* In5PAs3Sb (Imm2), (100) surface, 8.7 Å film: LDA theoretical bandgap 0.58 eV
* Sn$_6$Cu$_4$AuCo (P$\bar{3}$m1): MACE-MPA-0 (machine-learned potential) (remark: without LO-TO splitting) highest-frequency Γ mode without LO–TO splitting 205 cm-1
* Mg4Au5Al (P4/mmm), neutral B interstitial, 40-atom cell, from the pure elements: PET-OMat-S (machine-learned potential) (remark: doubtful) ΔE$_f$ 2.04 eV
* HfTi4N5 (I4/mmm), (110) surface, 4.3 Å film: HSE06 theoretical bandgap 0.00 eV
* Cu$_3$Co (C2/m), (010) facet, 7.4 Å film: r2SCAN vacuum work function 4.40 eV
* LaYMg4Cd2 (P4/mmm): HSE06 V/N 24.3 Å³ per atom
* Zn$_2$MgO$_3$ (Pmn2$_1$), (010) facet, 9.6 Å film: LDA electron affinity (EA) 3.96 eV
* Zr4SiC2 (Cmcm): rev-vdW-DF2 density of electronic states g(E) within roughly 0.4 eV on either side of the Fermi level 0.498 states/eV per atom
* GaPtCoMn (F$\bar{4}$3m): HSEsol density of electronic states g(E) within roughly 0.2 eV on either side of the Fermi level 0.241 states/eV per atom, spin polarization near the Fermi level 10.29 %, largest atomic spin magnetic moment 3.908 μB
* Ga$_9$Ag$_3$Au$_{11}$InLa$_6$ (C222): PBEsol a-axis length 6.210 Å, lattice parameter b 19.13 Å, c-axis lattice parameter 10.55 Å
* ZnCdBeTe$_3$ (P3m1), neutral point defect Te$_\text{Cd}$, 24-atom cell, from the pure elements: PET-OMAD-S (machine-learned potential) ΔE$_f$ 2.14 eV
* Al$_2$Au$_4$Sr$_3$ (C2/m), point defect Ag$_\text{Au}$ (3-fold site), 1 in 12: OFR2 density of electronic states g(E) within roughly 0.4 eV on either side of the Fermi level 0.546 states/eV per atom